Task: estimate the PBEsol on HSE06 geometries result for Sr on Hf's site next to Ti on Hf's site in monoclinic HfO2 (P21/c) (charge -1, spin 1/2, about C1 symmetry, nucleus: Hf with 7 O at 2.04 to 2.21 Å, 2.16 Å from the atom with the most spin) (remark: this charge is never the stable one).
Answer: net spin on the atom (in its Voronoi cell) -0.005 electrons

Task: estimate the r2SCAN on HSE06 geometries result for F$_\text{C}$-Mg$_\text{Si}$ in 4H-SiC (4H polytype, charge 0, spin 1/2, on the hexagonal site of C and the quasi-cubic site of Si, about C1 symmetry, nucleus: Si with 4 C at 1.86 to 1.89 Å, 2.93 Å from the atom with the most spin) (remark: this charge is never the stable one).
Answer: net spin on the atom (in its Voronoi cell) 0.018 electrons